DFT results

compound  symmetry  system  theory  remark  result
Ir(111), with a quarter layer of O in fcc hollows (2×2)  -  Ru atom (bonded to H and 10 C) of intact adsorbed RuCp2, coverage 0.98 per nm²  RPBE ΔSCF on r²SCAN+rVV10 geometries  its lab check passed, but had no case like this; partly dissociated, with a bond stretched by over 18%; its calibration, in a metal, may not carry over; less sure for a transition metal in a compound  Fermi-referenced Ru 3d5/2 XPS binding energy calibrated to a single measured peak 280.77 eV
a 4-atom Ni cluster on monolayer WSe2  -  lowest form found, unreacted with the surface  PBEsol  the same calculation in r2SCAN+rVV10 missed its lab check; rests on an intact structure that is metastable against reacting with the surface  island binding energy per atom with respect to well-separated adatoms (> 0 if bound) 0.11 eV; detachment energy of one atom to an isolated adatom 0.16 eV; excess energy per atom relative to the bulk metal 1.96 eV; Eb/n relative to isolated gas-phase atoms (positive = bound) 3.50 eV; energy cost of dividing into two surface-bound clusters with 2 and 2 atoms 0.58 eV
dissociation of ZnFBr into ZnF and Br in the gas phase  -  -  B2GP-PLYP-D3(BJ)//ωB97X-D3(BJ)  not checked against measurements  D_0 3.79 eV
Ti monomer on bare GaN(101̄0)  -  -  r²SCAN+rVV10  this method missed its lab check on metal adatoms; one such structure, met by chance  adsorption energy referenced to the free atom, for the incorporated or reconstructed state -5.963 eV
amorphous indium zinc oxide with an atomic In:Zn ratio of 5:1  -  O atom (neighbours Zn at 2.02 Å (which has 4 O), In at 2.21 Å (6 O), In at 2.22 Å (6 O), In at 2.22 Å (6 O); 2.7 Å from the defect) at an O vacancy holding two H (charge +1; as two H on metals; the missing O was bonded to 3 In; nearest metals In at 2.1 Å, In at 2.1 Å, In at 2.2 Å, Zn at 3.3 Å and Zn at 3.4 Å)  r2SCAN  a learned potential made the glass; the structure isn't a minimum in HSE06; this form is never the stable one in HSE06  s-orbital spin population in the atom's PAW sphere 0.003 electrons; p spin population ρp inside the atom's PAW sphere 0.080 electrons
interstitial F in amorphous In-Ga-Zn oxide (In:Ga:Zn = 3:2:1)  -  at a site where it rests at charge -1 as a fluoride ion, with F bonded to In at 2.18 Å, In at 2.38 Å, Fermi level at the conduction band minimum, against ½F2  HSE06  a learned potential made the glass; not checked against measurements; one site in one model  defect formation energy, q = -1 -2.81 eV
Si₃N₄  P6₃/m, #176  β-Si3N4-type structure, in tension along [0001], other stresses relaxed  r2SCAN  -  smallest Christoffel matrix eigenvalue ρv² over all directions at 20% tensile strain 38.4 GPa
otherwise H-passivated Ge(110) surface  -  reaction Si3H8(g) → SiH(SiH3)2* + H* (dissociative adsorption) at two bonded surface atoms (bare Ge and bare Ge), 1.36 nm² cell  RPBE//r²SCAN+rVV10  r2SCAN+rVV10 missed its lab check on barriers  activation energy from the adsorbed state 0.73 eV; apparent activation energy (TS relative to the separated reactants) 1.04 eV; barrier for the reverse reaction 1.68 eV; ΔE‡_overall, largest rise from any state to a subsequent one 1.04 eV
zinc-blende Si₀.₅Ge₀.₅  F4̄3m, #216  Co replacing Si (Co_Si), an ordered alloy, in its lowest form at each charge  DD-r²SCAN  not checked against measurements  trap level Et − Ev (−1/−2) 0.65 eV; ∂(ε(-1/-2) − E_VBM)/∂P 13 meV/GPa; pressure coefficient of the depth of the (-1/-2) charge transition level below the conduction band edge -30 meV/GPa
Rh(cyclo[CCH2CH2CHCHCH2CH2CH])(EtCp) adsorbed on Rh(211)  -  -  r²SCAN+rVV10//rev-vdW-DF2  the same calculation in rev-vdW-DF2 missed its lab check; the slab's lower magnetic state isn't used  formation energy with Rh(s), CH₄(g) and H₂(g) as reference states 13.28 eV
(Al, Ta) co-doped monoclinic Hf₀.₅Zr₀.₅O₂ (P21/c) with 3.12% Al and 3.12% Ta on the cation sites  -  stress-free, one quasi-random Hf15Zr15AlTaO64 cell  r²SCAN+rVV10  not checked against measurements  computed bandgap (counting any defect levels) 4.07 eV
W  Im3̄m, #229  Re replacing W at the coherent twin interface with (112) twin plane  r2SCAN  not checked against measurements  E_seg at the site nearest the fault plane, negative for binding -0.154 eV; E_seg at the most stable site near the fault, negative for binding -0.224 eV
substrate-free Hf₀.₅Zr₀.₅O₂ film 3 cation layers thick, cut parallel to the (101) plane of the tetragonal P42/nmc crystal  -  indexed on a 3.6 × 3.6 × 5.2 Å cell, Hf and Zr in alternate planes, bare  LDA on r²SCAN+rVV10 geometries  not checked against measurements  relative energy of the parent bulk polymorph, referenced to bulk monoclinic P21/c 84.7 meV per cation
the gas-phase dissociation Ir(CO)2(NO) → Ir(CO)(NO) + CO  -  -  B2GP-PLYP-D3(BJ)//ωB97X-D3(BJ)  not checked against measurements  D_0 1.37 eV
amorphous InGaZnO4  -  O atom (of a hydroxyl; neighbours Zn at 2.05 Å (which has 4 O), Zn at 2.09 Å (5 O), In at 2.28 Å (6 O); H at 0.971 Å; 0.97 Å from the defect) at interstitial H (charge +1; as a hydroxyl; nearest metals Zn at 2.3 Å, Zn at 2.3 Å, Zn at 2.5 Å, In at 2.6 Å and Ga at 2.9 Å), 1 eV broadening, energy scale calibrated to ZnO's measured peak  r²SCAN with half a core hole  not checked against measurements; a learned potential made the glass  oxygen K-shell absorption cross-section σ at the spectrum's only peak 1.73 Mb
fcc Ir(111) / 1 atomic plane of bcc Mo(110) / fcc Ir(111) junction  -  listed from the bottom up, matched at 15:14:15 surface cells, strained by up to 1.4%, each crystal's close-packed rows turned from the last one's by 11° then 11°, the two leads twinned  RPBE  the same calculation in r2SCAN missed its lab check; an idealized interface; a layer is distorted or partly rebuilt  work of adhesion between the molybdenum and the upper iridium 5.63 J/m2
gas-phase dissociative ionization e⁻ + MnMe(CO) → Mn(CO) + CH3⁺ + 2 e⁻  -  -  B2GP-PLYP-D3(BJ)//ωB97X-D3(BJ)  not checked against measurements; spin-contaminated; a structure keeps a stray imaginary mode; a ligand is only loosely held, with no true bond  thermochemical reaction threshold ΔE(0 K) 11.47 eV
amorphous 2:1:1 indium-gallium-zinc oxide  -  O atom (bonded to 2 In and 1 Ga; 3.17 Å from the defect) at interstitial H (charge -1; as H on metal; nearest metals In at 1.8 Å, In at 1.9 Å, Ga at 2.8 Å, In at 3.4 Å and Ga at 3.5 Å)  LAK on r²SCAN geometries  such values missed their lab check; a learned potential made the glass; usually not the lowest form at this charge  ¹⁷O QCC (C_Q) -3.53 MHz
P21/c polymorph of ZrO₂ with an overall cation-site Sr occupancy of 6.25%, a compensating O-site vacancy fraction of 3.12% and the dopants ordered to fill contiguous cation planes one at a time, perpendicular to the polar polymorph's c axis  -  stress-free, Zr30Sr2O62 cell  r²SCAN+rVV10  -  average Born effective charge of Sr 2.72 e; average Born effective charge of Zr 5.24 e; average Born effective charge of O -2.62 e
MgAl₂O₄ spinel  -  interstitial B atom (Bᵢ)  DD-RSH-CAM  a lower state may be missing; the host's gap may be too wide; this method missed its lab check  trap level Et − Ev (−1/−2) 8.37 eV; trap depth Ec − Et (−1/−2) 0.87 eV; trap level Et − Ev (−2/−3) 8.65 eV; trap depth Ec − Et (−2/−3) 0.59 eV
an O vacancy in a stack of monoclinic HfO2(010) between Mo(110) electrodes with 5.6 more O per nm²  -  4.5 Å from the electrode's outer plane at interface 1, in the monoclinic HfO2, at a site bonded to 3 Hf, 9.4×10¹³ per cm²  r2SCAN  one site in one model; not checked against measurements  E_f at the electrode's EF (O₂ molecule reference) 6.59 eV; O scavenging energy with the electrode interior taking up this site's O interstitially (negative = energy gain) 5.74 eV; energy to move O from this site to the nearer interface (negative if favorable) 2.69 eV
gas-phase reaction MeCpH → MeCp + H  -  MeCpH: 1-methylcyclopentadiene  a collision-limit estimate on CCSD(T)//PBE0-D3(BJ) with Lindemann falloff  not checked against measurements  lg(k_upper / s⁻¹) at 300 °C, 100 Pa of N₂ -14.0
vacuum-separated HfO₂ (100) slab containing 3 cation planes and constructed from the antipolar orthorhombic structure (space group Pbca)  -  indexed on a 10.0 × 5.2 × 5.0 Å cell, bare  one-shot HSE06 on r²SCAN+rVV10 orbitals and geometries  this method missed its lab check; it may have no barrier to the lower form; only metastable; the k-mesh can miss a band edge  ionisation energy I from bulk Ev at the face with higher E_vac 8.85 eV; ionisation energy from the bulk band edge (face with the lower vacuum level) 8.61 eV
OH-terminated amorphous SiO₂ (4.1 OH nm⁻²)  -  reaction O-H* + MoF6 → O-MoF5* + HF at a full inhibitor layer of ethanol (bound by EtOH + OH* → C2H5O* + H2O; 3.4 per nm²), less one molecule per cell,, 1.45 nm² cell, gas at 10 Pa  transition-state theory on optB88-vdW//r²SCAN+rVV10  not checked against measurements; one patch of a glass that a learned potential made; the slab has a lower form; with estimated vibrations  Arrhenius activation energy Ea with the adsorbed state as initial state, T = 400 °C 0.63 eV; log10[k(400 °C)/s⁻¹] for the adsorbed precursor state reacting 5.8; log10(k_rev/s⁻¹) at 400 °C 12.1; log10 of the reaction probability at 400 °C -7.3
Si₃H₈ on Si-terminated TaSi₂(101̄2)  -  -  detailed balance with unit sticking on rev-vdW-DF2  this method missed its lab check on binding energies; some starts fell apart, so it may be short-lived  log₁₀ of the desorption rate coefficient in s⁻¹ at 200 °C 6.3; log₁₀ of the desorption rate coefficient in s⁻¹ at 300 °C 8.4; log₁₀ of the desorption rate coefficient in s⁻¹ at 400 °C 9.8
Si on Hf's site in a stack of amorphous HfO2 between TaN(001) electrodes with 4.8 more O per nm²  -  3.0 Å from the electrode's outer plane at interface 1, at a site bonded to 1 N + 6 O, 8.0×10¹³ per cm²  r2SCAN  one site in one model  number of electrons transferred from the defect to the electrode (Bader) -0.05; closest-neighbor bond length of the Si atom, to O 1.6 Å; charge state of the Si atom by Bader charge partitioning 3.31 e
substrate-free ZrO₂ film 5 cation layers thick, cut parallel to the (111) plane of the monoclinic P21/c crystal  -  with 1 H2O taken up on each face per 49 Å² cell  LDA on r²SCAN+rVV10 geometries  not checked against measurements; sensitive to the arrangement of H  magnitude of the vacuum potential step across the slab 0.00 eV
Si  Fd3̄m, #227  in compression along [100], other stresses relaxed  r2SCAN  -  elastic strain energy per atom under a compressive strain of 24% 334.1 meV atom⁻¹; elastic strain energy per atom under a compressive strain of 26% 373.6 meV atom⁻¹
dissociative electron attachment to gas-phase CHF₂OCH₃ yielding H⁻ and CHF₂OCH₂  -  parent molecule: difluoromethyl methyl ether  ωB97M-V//ωB97X-D3(BJ)  not checked against measurements  thermochemical reaction threshold ΔE(0 K) 3.47 eV
one Ne atom on free-standing monolayer 1H-WS2 with one S vacancy in the upper face  -  at the transition state for passing through  r²SCAN+rVV10  -  height above the sheet's mid-plane -0.61 Å; lateral distance d_lat to the centre of the defect 1.82 Å; Ne Bader charge -0.13 e; shortest guest–sheet Ne–W distance 2.17 Å; guest-induced pore widening (mean lateral shift of the nearest atoms away from the guest) 0.30 Å; largest sheet-atom displacement 0.34 Å
gas-phase reaction BH2(NHtBu) → BH2(NH2) + Me2C=CH2  -  -  CCSD(T)//PBE0-D3(BJ)  not checked against measurements  enthalpy of activation at 298 K (one step) 344.0 kJ/mol
two-atom system of uncharged K and In in free space  -  lowest electronic state found, the interaction energy over the bare nuclei's repulsion  scalar-relativistic r²SCAN  not checked against measurements  Coulomb screening function at an internuclear distance of 1.2 Å 0.00619; Coulomb screening function at an internuclear distance of 1.3 Å 0.00465; Coulomb screening function at an internuclear distance of 1.4 Å 0.00349; Coulomb screening function at an internuclear distance of 1.5 Å 0.00262; Coulomb screening function at an internuclear distance of 1.6 Å 0.00196; Coulomb screening function at an internuclear distance of 1.8 Å 0.00111